* single Fe atom on free-standing monolayer 1H-MoSe$_2$ with a V_MoSe6 vacancy complex (one Mo and its six Se neighbours missing): HSE06+rVV10 on r2SCAN+rVV10 geometries (remark: not checked against measurements; the empty opening is metastable; assumes that the spin changes freely; leaving the opening costs more; a lower state that displaces an atom of the sheet isn't counted) energy barrier for passing through the monolayer from its lowest-energy site 0.32 eV
* one Ag atom on free-standing pristine monolayer InSe: rev-vdW-DF2 on r2SCAN+rVV10 geometries (remark: not checked against measurements) energy barrier for passing through the monolayer from its lowest-energy site 0.74 eV
* one Co atom on free-standing pristine monolayer 1T-ZrS2: RPBE on r2SCAN+rVV10 geometries (remark: not checked against measurements; assumes that the spin changes freely) energy barrier for passing through the monolayer from its lowest-energy site 2.08 eV
* one Sb atom on defect-free freestanding single-layer 1T-ZrS$_2$: HSE06+rVV10 on r2SCAN+rVV10 geometries (remark: not checked against measurements) energy barrier for passing through the monolayer from its lowest-energy site 2.85 eV
* one gallium atom on an unsupported 1T-HfS$_2$ monolayer with two sulfur vacancies, one on each side, at the closest possible distance: rev-vdW-DF2 on r2SCAN+rVV10 geometries (remark: not checked against measurements; may not be converged; assumes that the spin changes freely) energy barrier for passing through the monolayer from its lowest-energy site 0.61 eV
* one Y atom on substrate-free monolayer 1H-MoTe$_2$ with one vacant Mo site: rev-vdW-DF2 on r2SCAN+rVV10 geometries (remark: not checked against measurements; leaving the opening costs more) energy barrier for passing through the monolayer from its lowest-energy site 4.53 eV
* one Nb atom on defect-free freestanding single-layer 1T-PtS$_2$: HSE06+rVV10 on r2SCAN+rVV10 geometries (remark: not checked against measurements; at its deepest site the atom has taken the place of one Pt, which it pushed off) energy barrier for passing through the monolayer from its lowest-energy site 2.44 eV
* lone Ru atom on a free-standing graphene membrane with a 21.8° tilt grain boundary consisting of pentagons and heptagons: RPBE on r2SCAN+rVV10 geometries (remark: not checked against measurements) energy barrier for passing through the monolayer from its lowest-energy site 4.08 eV
* single Sc atom on free-standing monolayer 1H-MoTe$_2$ with one Te of the top layer substituted by O: HSE06+rVV10 on r2SCAN+rVV10 geometries (remark: not checked against measurements; the highest hop lies on one face, not in the crossing; at its deepest site the atom has taken the place of one Mo, which it pushed off) energy barrier for passing through the monolayer from its lowest-energy site 3.84 eV
* one Re atom on free-standing monolayer 1H-WSe2 with O in place of one Se of the upper face: RPBE on r2SCAN+rVV10 geometries (remark: not checked against measurements; leaving the opening costs more; a lower state that displaces an atom of the sheet isn't counted) energy barrier for passing through the monolayer from its lowest-energy site 1.64 eV
* single Hf atom on freestanding 1H-WSe$_2$ monolayer with two adjacent Se column vacancies (four Se atoms missing): HSE06+rVV10 on r2SCAN+rVV10 geometries (remark: not checked against measurements; leaving the opening costs more; at its deepest site the atom has taken the place of one W, which it pushed off) energy barrier for passing through the monolayer from its lowest-energy site 1.36 eV
* one Ag atom on substrate-free monolayer 1H-WSe$_2$ with one vacant W site: RPBE on r2SCAN+rVV10 geometries (remark: not checked against measurements; leaving the opening costs more; this method shows no barrier at that structure) energy barrier for passing through the monolayer from its lowest-energy site -0.03 eV
* single Ti atom on suspended pristine single-layer 1H-MoS$_2$, 4% biaxial tension applied: r2SCAN+rVV10 (remark: not checked against measurements; may not be converged; assumes that the spin changes freely) energy barrier for passing through the monolayer from its lowest-energy site 1.02 eV